Compound	Space group	Functional	Mean electron effective mass [m_e]
tetragonal AgLaO<sub>7</sub>Ta<sub>2</sub>	I-4m2, No. 119	DFT (PBE)	0.52